Calculated properties

cubic AcNiO3 (Pm-3m, no. 221), double counting: fixed, kelvin: 600
functional: PBEsol+DMFT at 600 K with a fixed double counting
proportion of states on the magnetic ions at the poorer edge of the DMFT band gap, defined as 0 if the gap is absent or set by a broad band: 0.0 %

orthorhombic TaFeP (Pnma, no. 62), double counting: fixed, kelvin: 600
functional: PBEsol+DMFT at 600 K with a fixed double counting
proportion of states on the magnetic ions at the poorer edge of the DMFT band gap, defined as 0 if the gap is absent or set by a broad band: 0.0 %

tetragonal CrFeNi2 (P4/mmm, no. 123), j: 0.65, double counting: fixed, kelvin: 600
functional: PBEsol+DMFT at 600 K with J = 0.65 eV and a fixed double counting
proportion of states on the magnetic ions at the poorer edge of the DMFT band gap, defined as 0 if the gap is absent or set by a broad band: 0.0 %

MnThI6 (R3), double counting: following, kelvin: 600
functional: PBEsol+DMFT at 600 K
proportion of states on the magnetic ions at the poorer edge of the DMFT band gap, defined as 0 if the gap is absent or set by a broad band: 1 %

orthorhombic BaAuRuO5 (Imma, no. 74), double counting: following, kelvin: 600
functional: PBEsol+DMFT at 600 K
proportion of states on the magnetic ions at the poorer edge of the DMFT band gap, defined as 0 if the gap is absent or set by a broad band: 0.0 %

rhombohedral CrCl3 (R-3), u: 6.4, double counting: following, kelvin: 600
functional: PBEsol+DMFT at 600 K with U = 6.4 eV
proportion of states on the magnetic ions at the poorer edge of the DMFT band gap, defined as 0 if the gap is absent or set by a broad band: 59 %

orthorhombic ordered CoSeBr0.5Cl0.5 (Pmm2, no. 25)
functional: PBEsol+DMFT at 600 K
proportion of states on the magnetic ions at the poorer edge of the DMFT band gap, defined as 0 if the gap is absent or set by a broad band: 0.0 %

CaCrF4 (I4/mcm), double counting: following, kelvin: 600
functional: PBEsol+DMFT at 600 K
proportion of states on the magnetic ions at the poorer edge of the DMFT band gap, defined as 0 if the gap is absent or set by a broad band: 91 %
DMFT average long-lived local moment per Cr atom: 3.9 μ_B

orthorhombic TaCoGe (Pnma, no. 62), double counting: fixed, kelvin: 600
functional: PBEsol+DMFT at 600 K with a fixed double counting
proportion of states on the magnetic ions at the poorer edge of the DMFT band gap, defined as 0 if the gap is absent or set by a broad band: 0.0 %

MgMn2O4 (I41/amd)
functional: PBEsol+DMFT at 600 K
proportion of states on the magnetic ions at the poorer edge of the DMFT band gap, defined as 0 if the gap is absent or set by a broad band: 60 %
DMFT average long-lived local moment per Mn atom: 3.9 μ_B

hexagonal LuCo3Be2 (P6/mmm, no. 191)
functional: PBEsol+DMFT at 600 K with a fixed double counting
proportion of states on the magnetic ions at the poorer edge of the DMFT band gap, defined as 0 if the gap is absent or set by a broad band: 0.0 %
DMFT average long-lived local moment per Co atom: 0.4 μ_B

Mn5Ge3N8 (P-4), double counting: following, kelvin: 600
functional: PBEsol+DMFT at 600 K
proportion of states on the magnetic ions at the poorer edge of the DMFT band gap, defined as 0 if the gap is absent or set by a broad band: 0.0 %

2H-barium manganese trioxide (P63/mmc, no. 194), double counting: following, kelvin: 600
functional: PBEsol+DMFT at 600 K
proportion of states on the magnetic ions at the poorer edge of the DMFT band gap, defined as 0 if the gap is absent or set by a broad band: 65 %

rhombohedral Ni3Se2 (R32), double counting: fixed, kelvin: 600
functional: PBEsol+DMFT at 600 K with a fixed double counting
proportion of states on the magnetic ions at the poorer edge of the DMFT band gap, defined as 0 if the gap is absent or set by a broad band: 0.0 %

fluorite-type manganous fluoride, double counting: following, kelvin: 600
functional: PBEsol+DMFT at 600 K
proportion of states on the magnetic ions at the poorer edge of the DMFT band gap, defined as 0 if the gap is absent or set by a broad band: 0.0 %
DMFT average long-lived local moment per Mn atom: 4.9 μ_B

MgAlCrO4 spinel (Imma, no. 74), double counting: following, kelvin: 1200
functional: PBEsol+DMFT at 1200 K
proportion of states on the magnetic ions at the poorer edge of the DMFT band gap, defined as 0 if the gap is absent or set by a broad band: 82 %

tetragonal Mo2CrB2 (P4/mbm, no. 127), double counting: fixed, kelvin: 600
functional: PBEsol+DMFT at 600 K with a fixed double counting
proportion of states on the magnetic ions at the poorer edge of the DMFT band gap, defined as 0 if the gap is absent or set by a broad band: 0.0 %

spinel manganous ferrite, double counting: following, kelvin: 600
functional: PBEsol+DMFT at 600 K
proportion of states on the magnetic ions at the poorer edge of the DMFT band gap, defined as 0 if the gap is absent or set by a broad band: 41 %

tetragonal Fe4BeB (P4/mcc, no. 124), double counting: fixed, kelvin: 1200
functional: PBEsol+DMFT at 1200 K with a fixed double counting
proportion of states on the magnetic ions at the poorer edge of the DMFT band gap, defined as 0 if the gap is absent or set by a broad band: 0.0 %

Cu3Au-type Ni3Pt, double counting: fixed, kelvin: 600
functional: PBEsol+DMFT at 600 K with a fixed double counting
proportion of states on the magnetic ions at the poorer edge of the DMFT band gap, defined as 0 if the gap is absent or set by a broad band: 0.0 %

tetragonal K2MgCrF6 (P4/mmm, no. 123), double counting: following, kelvin: 600
functional: PBEsol+DMFT at 600 K
proportion of states on the magnetic ions at the poorer edge of the DMFT band gap, defined as 0 if the gap is absent or set by a broad band: 92 %

C14 TiCr2 (P63/mmc)
functional: PBEsol+DMFT at 600 K
proportion of states on the magnetic ions at the poorer edge of the DMFT band gap, defined as 0 if the gap is absent or set by a broad band: 0.0 %

monoclinic NiCoS4 (P21/c, no. 14), double counting: fixed, kelvin: 600
functional: PBEsol+DMFT at 600 K with a fixed double counting
proportion of states on the magnetic ions at the poorer edge of the DMFT band gap, defined as 0 if the gap is absent or set by a broad band: 0.0 %

tetragonal Na2MnP (P4/nmm, no. 129), double counting: fixed, kelvin: 600
functional: PBEsol+DMFT at 600 K with a fixed double counting
proportion of states on the magnetic ions at the poorer edge of the DMFT band gap, defined as 0 if the gap is absent or set by a broad band: 0.0 %